Compound  Symmetry  System  Functional  Remark  Result
FeMnSi$_{2}$  Fm$\bar{3}$m  -  r2SCAN  -  density of states within about 0.4 eV of the Fermi energy 0.715 states/eV per atom
CdI2-type S$_{2}$Si  -  Mn incorporated on the Si sublattice, 1 of 9 replaced  rev-vdW-DF2  -  energy of substitution -0.1 eV
CGa$_{2}$Nb$_{3}$  P4$_{1}$32  (001) surface plane, 5.3 Å thick film  SOGGA  -  vacuum work function 3.7 eV
NiSi2  Fm-3m  Hf substituting for Ni, 1 in 8  r2SCAN  -  energy of substitution 3.0 eV
IrRhY$_{2}$  P4/mmm  Au incorporated on the Rh sublattice, 1 of 8 replaced  HSE06  -  energy of substitution 0.5 eV
1T-S$_{2}$Ti  -  F incorporated on the S sublattice, 1 of 18 replaced  LDA  -  energy of substitution -2.5 eV
AgAl$_{4}$Co$_{2}$Ni  C2/m  Ir incorporated on the Co sublattice, 1 of 8 replaced  MS1  doubtful: it includes the strain energy of another functional's geometry  energy of substitution -0.8 eV
Mg$_{14}$SbSi  P$\bar{6}$m2  Li incorporated on the Mg sublattice (next to 10 Mg and 2 Sb), x_Li = 7.14%  revTPSS  doubtful: the average over energy may be far from the value at the Fermi level itself, and can even change the other way  density of states within about 0.4 eV of the Fermi energy 0.371 states/eV per atom
Sc4CoSb  C2/c  (010) surface, 12.2 Å film  r2SCAN  -  γ$_{surf}$ 0.8 J m⁻²
GaLaO$_{4}$Sr  I4mm  (100) surface plane, 7.7 Å thick film  HSE06  -  γ$_{surf}$ 1.0 J m⁻²
Sb2Te2SeS  P-1  -  SOGGA  -  E$_{form}$ -0.1 eV atom⁻¹
As$_{2}$MnNiSr  I$\bar{4}$m2  (100) surface plane, 8.0 Å thick film  PBEsol  -  magnetic moment per atom 0.4 μB per atom
Co$_{3}$Fe$_{5}$  I4/mmm  (100) surface plane, 7.9 Å thick film  HISS  doubtful: the cells may be in different spin or electronic states, so their differences needn't come from the stated change  magnetic moment per atom 2.6 μB per atom
CoCu$_{8}$FePt$_{6}$  P$\bar{1}$  -  r2SCAN  -  E$_{form}$ -0.1 eV atom⁻¹
Fe$_{8}$Ir  I4/mmm  (100) surface plane, 8.5 Å thick film  PBEsol  -  γ$_{surf}$ 2.9 J m⁻²
Ag$_{2}$Cu  C2/m  -  r2SCAN+SOC  -  density of states within about 0.4 eV of the Fermi energy 0.281 states/eV per atom
β-Cl$_{3}$Tc  -  -  LDA  -  density of states within about 0.2 eV of the Fermi energy 1.047 states/eV per atom
Fe2O3  R-3c  Ti substituting for Fe, 1 in 16  PBEsol  -  DOS spin polarization near E$_{F}$ -74.61 %; net magnetic moment of the simulation cell (spin only) 14 μ_B; largest atomic spin magnetic moment 0.972 μ_B
Al$_{4}$Au$_{3}$Ca$_{2}$In  P$\bar{4}$m2  Cd incorporated on the In sublattice, 1 of 4 replaced  OFR2  -  density of states within about 0.4 eV of the Fermi energy 0.414 states/eV per atom
CuGaTa$_{4}$  P4/mcc  neutral O interstitial, supercell size: 24 atoms  HISS  -  density of states within about 0.4 eV of the Fermi energy 0.447 states/eV per atom
MgIn5Se8  I-4m2  neutral C interstitial, 28-atom cell  OFR2  -  density of states within about 0.4 eV of the Fermi energy 0.113 states/eV per atom
CaEuFe$_{4}$Si$_{4}$  Cmmm  -  HSE06  doubtful  average volume per atom 17 Å3/atom
CrInPt$_{6}$  P4/mmm  Mn incorporated on the Cr sublattice, 1 of 4 replaced  PBEsol  -  energy of substitution -0.4 eV
AgAl$_{2}$LiSe$_{4}$  I$\bar{4}$  Zn incorporated on the Ag sublattice, 1 of 4 replaced  r2SCAN  -  calculated largest gap near E$_{F}$ 2.234 eV; calculated energy gap between occupied and unoccupied states 0.000 eV
VW2B2  P4/mbm  neutral H interstitial, 30-atom cell, from the pure elements  SG4  doubtful: it includes the strain energy of another functional's geometry  E$_{form}$ 0.7 eV
Ag$_{2}$Al$_{5}$Ni  R3m  Zn incorporated on the Ag sublattice (next to 6 Ag and 6 Al), 1 of 8 replaced  r2SCAN+SOC  -  density of states within about 0.4 eV of the Fermi energy 0.407 states/eV per atom
Ca2PdAu  -  (010) film, about 9 Å thick (on the ordered crystal's own axes)  HISS+SOC  -  vacuum work function 3.0 eV
GeLi$_{2}$Se$_{4}$Zn  Pc  Cd incorporated on the Li sublattice (site 1 of 2), 1 of 8 replaced  PET-MAD-S 1.6+D3(BJ) (machine-learned potential)  -  energy of substitution 1.4 eV
AsHf$_{2}$  P$\bar{6}$2m  -  LDA  -  density of states within about 0.2 eV of the Fermi energy 0.798 states/eV per atom
Nb$_{5}$Ta$_{2}$  R$\bar{3}$m  (0001) surface plane, 19.9 Å thick film  r2SCAN+SOC  -  γ$_{surf}$ 2.9 J m⁻²
F$_{4}$MnZn  Pnc2  neutral F vacancy (next to 1 Mn and 2 Zn), supercell size: 24 atoms  r2SCAN+rVV10  not the ground state  net magnetic moment of the simulation cell (spin only) 19 μ_B; largest atomic spin magnetic moment 4.420 μ_B
Ca$_{3}$Zn  Pnma  (100) surface plane, 3.9 Å thick film  N12  -  density of states within about 0.2 eV of the Fermi energy 0.959 states/eV per atom